First-principles data

We ran r2SCAN+rVV10 on Ti(OMe)4 adsorbed on α-cristobalite SiO2(101) with 4.9 single silanols per nm² (coverage 0.61 per nm², intact) (remark: this method missed its lab check; counts from the monomer, though the vapour can be largely dimers) and found that its binding energy to the surface (negative if bound) is -1.22 eV.